First-principles data

## CsCaHfNbO6 (F-43m, No. 216)
r²SCAN results
remark: doubtful
hole effective mass (harmonic mean over directions): 1.463 mₑ

## alpha-Ti (P63/mmc)
r²SCAN results
average DOS within approximately ±0.2 eV of the Fermi level: 0.871 states/eV per atom
average Fermi velocity: 3.240 10⁵ m/s